Calculated properties

tetragonal Be12Co in I4/mmm, #139, r2SCAN-optimized geometry by r²SCAN + Boltzmann transport with a constant mean free path (remark: not checked against measurements) => transverse orbital magnetoresistance Δρ/ρ (averaged over three axes, with field times mean free path at 100 T nm) 0.92 %, transverse orbital magnetoresistance Δρ/ρ (averaged over three axes, with field times mean free path at 1000 T nm) 25 %, longitudinal orbital magnetoresistance Δρ/ρ (averaged over three axes, with field times mean free path at 100 T nm) 0.34 %, longitudinal orbital magnetoresistance Δρ/ρ (averaged over three axes, with field times mean free path at 1000 T nm) 4.7 %
CsCl-type LaAg in Pm-3m, r2SCAN structure by r²SCAN + Boltzmann transport with a constant mean free path (remark: not checked against measurements; the lattice has imaginary phonons at 295 K in one or more functionals) => transverse orbital magnetoresistance Δρ/ρ (averaged over three axes, with field times mean free path at 100 T nm) 0.33 %, transverse orbital magnetoresistance Δρ/ρ (averaged over three axes, with field times mean free path at 1000 T nm) 17 %, longitudinal orbital magnetoresistance Δρ/ρ (averaged over three axes, with field times mean free path at 100 T nm) 0.097 %, longitudinal orbital magnetoresistance Δρ/ρ (averaged over three axes, with field times mean free path at 1000 T nm) 2.9 %
tetragonal In3Rh in P42/mnm, #136, r2SCAN-optimized geometry by HSE06 + Boltzmann transport with a constant mean free path (remark: not checked against measurements) => transverse orbital magnetoresistance Δρ/ρ (averaged over three axes, with field times mean free path at 100 T nm) 2.5 %, transverse orbital magnetoresistance Δρ/ρ (averaged over three axes, with field times mean free path at 1000 T nm) 85 %, longitudinal orbital magnetoresistance Δρ/ρ (averaged over three axes, with field times mean free path at 100 T nm) 1.7 %, longitudinal orbital magnetoresistance Δρ/ρ (averaged over three axes, with field times mean free path at 1000 T nm) 42 %
hexagonal GeNb3S6 in P63/mcm, #193, r2SCAN-optimized geometry by r²SCAN + Boltzmann transport with a constant mean free path (remark: not checked against measurements) => transverse orbital magnetoresistance Δρ/ρ (averaged over three axes, with field times mean free path at 100 T nm) 1.9 %, transverse orbital magnetoresistance Δρ/ρ (averaged over three axes, with field times mean free path at 1000 T nm) 48 %, longitudinal orbital magnetoresistance Δρ/ρ (averaged over three axes, with field times mean free path at 100 T nm) 0.19 %, longitudinal orbital magnetoresistance Δρ/ρ (averaged over three axes, with field times mean free path at 1000 T nm) 1.2 %
breithauptite (NiSb) in P63/mmc, #194, r2SCAN-optimized geometry by HSE06 + Boltzmann transport with a constant mean free path (remark: not checked against measurements) => transverse orbital magnetoresistance Δρ/ρ (averaged over three axes, with field times mean free path at 100 T nm) 0.76 %, transverse orbital magnetoresistance Δρ/ρ (averaged over three axes, with field times mean free path at 1000 T nm) 24 %, longitudinal orbital magnetoresistance Δρ/ρ (averaged over three axes, with field times mean free path at 100 T nm) 0.48 %, longitudinal orbital magnetoresistance Δρ/ρ (averaged over three axes, with field times mean free path at 1000 T nm) 9.6 %
Lu3Ni2Ge3 in Cmcm, r2SCAN structure, axes a < b < c by LAK + Boltzmann transport with a constant mean free path (remark: not checked against measurements) => transverse orbital magnetoresistance Δρ/ρ (averaged over three axes, with field times mean free path at 100 T nm) 1.2 %, transverse orbital magnetoresistance Δρ/ρ (averaged over three axes, with field times mean free path at 1000 T nm) 31 %, longitudinal orbital magnetoresistance Δρ/ρ (averaged over three axes, with field times mean free path at 100 T nm) 0.33 %, longitudinal orbital magnetoresistance Δρ/ρ (averaged over three axes, with field times mean free path at 1000 T nm) 6.0 %
hexagonal ZnHf5Sb3 in P63/mcm, #193, r2SCAN-optimized geometry by r²SCAN + Boltzmann transport with a constant mean free path (remark: not checked against measurements) => transverse orbital magnetoresistance Δρ/ρ (averaged over three axes, with field times mean free path at 100 T nm) 4.7 %, transverse orbital magnetoresistance Δρ/ρ (averaged over three axes, with field times mean free path at 1000 T nm) 69 %, longitudinal orbital magnetoresistance Δρ/ρ (averaged over three axes, with field times mean free path at 100 T nm) 2.4 %, longitudinal orbital magnetoresistance Δρ/ρ (averaged over three axes, with field times mean free path at 1000 T nm) 27 %
orthorhombic AlAuLa in Pnma, #62, relaxed using the r2SCAN functional, b the shortest axis and a the longest by r²SCAN+SOC + Boltzmann transport with a constant mean free path (remark: not checked against measurements) => transverse orbital magnetoresistance Δρ/ρ (averaged over three axes, with field times mean free path at 100 T nm) 3.8 %, transverse orbital magnetoresistance Δρ/ρ (averaged over three axes, with field times mean free path at 1000 T nm) 89 %, longitudinal orbital magnetoresistance Δρ/ρ (averaged over three axes, with field times mean free path at 100 T nm) 1.2 %, longitudinal orbital magnetoresistance Δρ/ρ (averaged over three axes, with field times mean free path at 1000 T nm) 20 %